Calculated properties

compound; space group; method; volume [Å³/atom]
YHfNO2; I212121; HSE06; 12.9